First-principles data

When a (0 1 0)-oriented LiSSb surface (space group P2_1/m) (19.6 Å thick) is calculated with r²SCAN, the mean nearest-neighbour distance is 2.433 angstrom, the extent of the slab's atomic coordinates along the surface normal is 17.66 angstrom and the separation of the closest pair of atoms is 2.389 angstrom.

When substitutional niobium on the aluminum site (Nb_Al) in iron monoaluminide (space group Pm-3m) (substituted fraction x = 1/16) is calculated with mBEEF (remark: doubtful: it includes the strain energy of another functional's geometry), the energy of substitution is -1.30 eV.

When Cd2HgLa4Si4Zn (space group C2) is calculated with TM, the calculated band gap is 0.00 eV.

We ran r²SCAN on a neutral In interstitial in InMnTiS3 (space group Cmcm) (36-atom cell, from the pure elements) (remark: not the ground state; doubtful: it includes the strain energy of another functional's geometry) and found that its energy of formation is 3.83 eV.

We ran PET-OMat-S (machine-learned potential) on a (1 1 0)-oriented Sn3Te surface (space group P4/mmm) (9.2 Å thick) and found that its specific surface energy is 0.19 J/m².

We ran vdW-DF3-opt1 on the neutral aluminum vacancy (V_Al) (site 5 of 5) in Al5As3BN3 (space group P3m1) (48-atom host supercell) and found that its near-Fermi-level density of states (DOS, window half-width ≈ 0.4 eV) is 0.092 states/eV per atom.

We ran HSE on Ag3AlGaPt (space group Pm) and found that its near-Fermi-level density of states (DOS, window half-width ≈ 0.4 eV) is 0.228 states/eV per atom.

When Ga2SSe2 (space group Cm) is calculated with GLLB-SC, the conduction-band effective mass is 0.21 mₑ.

When the neutral aluminum vacancy (V_Al) (13-fold site) in Al4Rh3 (space group R-3m) (Rh-rich environment, 28 atoms per supercell) is calculated with r²SCAN, the energy of formation is 1.63 eV.

When IrLa2Pd (space group Amm2) is calculated with GGA-PBEsol, the ΔH_f is -0.73 eV atom⁻¹.

When the neutral iridium vacancy (V_Ir) (next to 8 Ir and 4 Rh) in Ir3Rh (space group P4/mmm) (Ir-rich environment, 32 atoms per supercell) is calculated with r²SCAN, the energy of formation is 1.62 eV.

We ran N12 on the neutral rhodium vacancy (V_Rh) in AlCuPdRh (space group F-43m) (vs. pure elements, 32 atoms/cell) and found that its energy of formation is 1.73 eV.

We ran MS-B86bl on a (1 0 0)-oriented CaBe2Ge2-type Pd2Sb2Sr surface (6.9 Å thick) and found that its near-Fermi-level density of states (DOS, window half-width ≈ 0.2 eV) is 0.678 states/eV per atom.

When Zr substituting for Hf in HfNb3V2N6 (space group P3m1) (1 in 4) is calculated with r²SCAN+SOC (remark: doubtful: it includes the strain energy of another functional's geometry), the energy of substitution is -0.01 eV.

When the neutral nickel vacancy (V_Ni) (3-fold site) in HfNi2Si3Ti2 (space group Pm) (32-atom host supercell) is calculated with r²SCAN, the near-Fermi-level density of states (DOS, window half-width ≈ 0.4 eV) is 0.751 states/eV per atom.

We ran GGA-PBEsol on the (11-20) surface of Hf4C2AsSe (space group P-6m2) (6.8 Å film) and found that its near-Fermi-level density of states (DOS, window half-width ≈ 0.2 eV) is 0.433 states/eV per atom.

When a (10-11)-oriented kagome iron germanide surface (4.8 Å thick) is calculated with GGA-PBEsol, the net magnetic moment μ is 0.90 Bohr magnetons per atom.

We ran SevenNet-l3i5 (machine-learned potential) on BiGaNi2Ti2 (space group I-42d) and found that its volume per atom is 17.3 A^3/atom.

When CoP2SrV (space group I-4m2) is calculated with GGA-PBEsol, the net magnetic moment μ is 0.09 Bohr magnetons per atom.

We ran r²SCAN+SOC on WRh3 (space group P63/mmc) and found that its near-Fermi-level density of states (DOS, window half-width ≈ 0.4 eV) is 0.688 states/eV per atom.

We ran HSE on a (0 1 0)-oriented S3Sc6Se2 surface (space group C2/m) (11.0 Å thick) and found that its near-Fermi-level density of states (DOS, window half-width ≈ 0.2 eV) is 0.449 states/eV per atom.

When a neutral B interstitial in ScV2B6 (space group P6/mmm) (27-atom cell) is calculated with HSE, the near-Fermi-level density of states (DOS, window half-width ≈ 0.4 eV) is 0.263 states/eV per atom.

When the neutral lanthanum vacancy (V_La) in LaRu3Ta2 (space group P4/mmm) (vs. pure elements, 24 atoms/cell) is calculated with PET-OMAD-S (machine-learned potential), the energy of formation is 2.37 eV.

When K replacing Rb in RbH2SeI (space group Pmma) (1 in every 8 substituted) is calculated with r²SCAN+SOC (remark: doubtful: it includes the strain energy of another functional's geometry), the energy of substitution is 0.09 eV.